DFT results

| Compound | Space group | System | Functional | Remark | Result |
|---|---|---|---|---|---|
| SrSnS2 | R-3m | - | PBEsol | - | density ρ 4.391 g/cm³; nearest-neighbor distance averaged over all atoms 2.940 Å; unit cell dimension a 4.159 Å; c lattice constant 20.48 Å; minimum distance from Sn to any other atom 2.934 Å |
| Pt₆Mn₅Al | C2/m, No. 12 | - | PBEsol | not the ground state | density ρ 14.17 g/cm³; nearest-neighbor distance averaged over all atoms 2.626 Å; unit cell dimension a 9.103 Å; lattice constant b 5.571 Å; c lattice constant 8.068 Å; lattice angle β of the conventional cell 122.5 ° |
| Li2TcF6 | P-3m1 | - | r2SCAN | - | density ρ 2.693 g/cm³; nearest-neighbor distance averaged over all atoms 1.799 Å; unit cell dimension a 5.790 Å; c lattice constant 4.795 Å; average of the 3 shortest interatomic distances from the Li site 1.782 Å |
| Zn4S3Se | P3m1 | - | PBEsol | - | density ρ 4.522 g/cm³; nearest-neighbor distance averaged over all atoms 2.335 Å; unit cell dimension a 3.834 Å; c lattice constant 12.60 Å; average of the 4 shortest interatomic distances from the Zn site 2.353 Å |
| PtZnPb₂O₆ | R3, No. 146 | R3 order with 74% unlike pairs | PBEsol | - | density ρ 8.557 g/cm³; nearest-neighbor distance averaged over all atoms 2.068 Å |
| TaMo₃Se₃Te₅ | P3m1, No. 156 | - | rev-vdW-DF2 | - | density ρ 7.832 g/cm³; nearest-neighbor distance averaged over all atoms 2.660 Å; unit cell dimension a 3.480 Å; c lattice constant 27.17 Å; average of the 6 shortest interatomic distances from the Ta site 2.776 Å |
| C₄H₁₂I₂CuN₂₀ | P4nc, No. 104 | - | r²SCAN+D3(BJ) | - | density ρ 2.300 g/cm³; nearest-neighbor distance averaged over all atoms 1.246 Å; unit cell dimension a 9.680 Å; c lattice constant 10.13 Å; average distance from the I site to the atoms in its nearest-neighbour shell 2.809 Å |
| SrLaAgS₂Se | Cmcm, No. 63 | - | HSE06 | - | density ρ 4.994 g/cm³; nearest-neighbor distance averaged over all atoms 2.697 Å; unit cell dimension a 4.171 Å; lattice constant b 13.68 Å; c lattice constant 11.13 Å; average of the 8 shortest interatomic distances from the Sr site 3.254 Å |
| Sr₄Ru₂CoNiSi₄ | C2, No. 5 | - | r2SCAN | - | density ρ 4.466 g/cm³; nearest-neighbor distance averaged over all atoms 2.593 Å |
| SrAg₂AlSe₄ | I222, No. 23 | - | PBEsol | - | density ρ 5.632 g/cm³; nearest-neighbor distance averaged over all atoms 2.540 Å; unit cell dimension a 6.976 Å; lattice constant b 7.028 Å; c lattice constant 7.774 Å; average of the 8 shortest interatomic distances from the Sr site 3.243 Å |
| Mg₂Zr₂CoPdIn₂ | P4̄m2, No. 115 | - | r2SCAN | - | density ρ 6.998 g/cm³; nearest-neighbor distance averaged over all atoms 2.868 Å; unit cell dimension a 4.700 Å; c lattice constant 6.725 Å; average of the 8 shortest interatomic distances from the Co site 2.865 Å |
| IrMn₇ | Fm3̄m, No. 225 | +0.5% uniaxial strain along [001] | PBEsol | - | density ρ 10.96 g/cm³; nearest-neighbor distance averaged over all atoms 2.485 Å; shortest Ir–neighbor distance in the first coordination shell 2.485 Å; distance from Ir to its farthest first-shell neighbor 2.494 Å; average strain perpendicular to the loading direction -0.175 % |
| La₂RhCd₄Ge₂ | I4/mmm, No. 139 | - | r2SCAN | - | density ρ 7.460 g/cm³; nearest-neighbor distance averaged over all atoms 2.895 Å; unit cell dimension a 4.426 Å; c lattice constant 22.17 Å; average of the 11 shortest interatomic distances from the Cd site 3.097 Å |
| GdSbO4 | P2/c | - | PBEsol | - | density ρ 7.427 g/cm³; nearest-neighbor distance averaged over all atoms 2.020 Å; unit cell dimension a 5.199 Å; lattice constant b 5.541 Å; c lattice constant 5.372 Å; lattice angle β of the conventional cell 97.66 ° |
| PbPtO₃ | Cmcm, No. 63 | - | HSE06 | - | density ρ 11.43 g/cm³; nearest-neighbor distance averaged over all atoms 2.101 Å; unit cell dimension a 3.200 Å; lattice constant b 10.87 Å; c lattice constant 7.522 Å; average of the 8 shortest interatomic distances from the Pb site 2.636 Å |
| YHf₂Al₄ | I4/mmm, No. 139 | - | r2SCAN | - | density ρ 6.548 g/cm³; nearest-neighbor distance averaged over all atoms 2.797 Å; unit cell dimension a 6.989 Å; c lattice constant 5.750 Å; average of the 10 shortest interatomic distances from the Hf site 2.906 Å |
| CoAg₂CuSn₂ | Immm, No. 71 | - | PBEsol | not the ground state | density ρ 9.222 g/cm³; nearest-neighbor distance averaged over all atoms 2.637 Å; unit cell dimension a 3.871 Å; lattice constant b 4.197 Å; c lattice constant 12.76 Å; average of the 12 shortest interatomic distances from the Co site 2.750 Å |
| Cu₃AuSn₆ | R3̄m, No. 166 | - | r2SCAN | - | density ρ 8.498 g/cm³; nearest-neighbor distance averaged over all atoms 2.723 Å; unit cell dimension a 4.400 Å; c lattice constant 38.45 Å; average of the 8 shortest interatomic distances from the Cu site 2.757 Å |
| AuInSn | R3m | - | r2SCAN | - | density ρ 9.768 g/cm³; nearest-neighbor distance averaged over all atoms 2.844 Å; unit cell dimension a 3.672 Å; c lattice constant 18.80 Å; average of the 12 shortest interatomic distances from the Au site 3.259 Å |
| CoNi₅Al | I4mm, No. 107 | - | PBEsol | - | density ρ 8.359 g/cm³; nearest-neighbor distance averaged over all atoms 2.442 Å; unit cell dimension a 2.531 Å; c lattice constant 23.52 Å; average of the 12 shortest interatomic distances from the Ni site 2.480 Å |
| BeCu2PbTe4 | I-4 | - | r2SCAN | - | density ρ 6.358 g/cm³; nearest-neighbor distance averaged over all atoms 2.556 Å; unit cell dimension a 6.061 Å; c lattice constant 12.14 Å; average of the 4 shortest interatomic distances from the Pb site 2.914 Å |
| Nb10W | C2/m | - | r2SCAN | - | density ρ 9.451 g/cm³; nearest-neighbor distance averaged over all atoms 2.811 Å; unit cell dimension a 13.52 Å; lattice constant b 4.663 Å; c lattice constant 7.143 Å; lattice angle β of the conventional cell 119.7 ° |
| AuAg₂Te₂ | C2/m, No. 12 | - | PBEsol | - | density ρ 9.540 g/cm³; nearest-neighbor distance averaged over all atoms 2.746 Å; unit cell dimension a 11.68 Å; lattice constant b 4.978 Å; c lattice constant 9.188 Å; lattice angle β of the conventional cell 119.5 ° |
| ScBi₂O₄Cl | P4/mmm, No. 123 | - | PBEsol | - | density ρ 7.579 g/cm³; nearest-neighbor distance averaged over all atoms 2.348 Å; unit cell dimension a 3.752 Å; c lattice constant 8.754 Å; average of the 8 shortest interatomic distances from the Sc site 2.262 Å |
| Co₁₂PdRu₃ | P6̄m2, No. 187 | - | PBEsol | - | density ρ 10.27 g/cm³; nearest-neighbor distance averaged over all atoms 2.444 Å; unit cell dimension a 5.107 Å; c lattice constant 7.998 Å; average of the 12 shortest interatomic distances from the Ru site 2.549 Å |
| Zr₃C₄ | Immm, No. 71 | - | r2SCAN | - | density ρ 6.155 g/cm³; nearest-neighbor distance averaged over all atoms 2.047 Å; unit cell dimension a 3.192 Å; lattice constant b 3.375 Å; c lattice constant 16.11 Å; average distance from the C site to the atoms in its nearest-neighbour shell 2.173 Å |
| YPd₂Bi | Pm3̄m, No. 221 | - | r2SCAN | - | density ρ 9.982 g/cm³; nearest-neighbor distance averaged over all atoms 2.949 Å; unit cell dimension a 6.978 Å |
| ZrAu6Al | P4/mmm | - | r2SCAN | - | density ρ 15.19 g/cm³; nearest-neighbor distance averaged over all atoms 2.870 Å; unit cell dimension a 4.285 Å; c lattice constant 7.739 Å; average of the 12 shortest interatomic distances from the Au site 2.935 Å |
| ZrGe4SiN8 | I-4 | - | r2SCAN | - | density ρ 5.257 g/cm³; nearest-neighbor distance averaged over all atoms 1.819 Å; unit cell dimension a 6.925 Å; c lattice constant 6.875 Å; average of the 4 shortest interatomic distances from the Zr site 2.006 Å |
| Ti3Ru5Al2 | P4/mmm | - | r2SCAN | - | density ρ 8.334 g/cm³; nearest-neighbor distance averaged over all atoms 2.618 Å; unit cell dimension a 3.044 Å; c lattice constant 15.11 Å; average distance from the Ru site to the atoms in its nearest-neighbour shell 2.724 Å |
| RuAu₂O₂F₄ | C2/m, No. 12 | - | PBEsol | - | density ρ 7.130 g/cm³; nearest-neighbor distance averaged over all atoms 1.889 Å; unit cell dimension a 11.85 Å; lattice constant b 5.119 Å; c lattice constant 5.011 Å; lattice angle β of the conventional cell 112.5 ° |
| Sn₂Sb₃O₁₀ | C2/m, No. 12 | - | r2SCAN | - | density ρ 6.316 g/cm³; nearest-neighbor distance averaged over all atoms 2.039 Å; c lattice constant 5.096 Å; lattice angle β of the conventional cell 96.07 °; average of the 4 shortest interatomic distances from the Sb site 2.083 Å |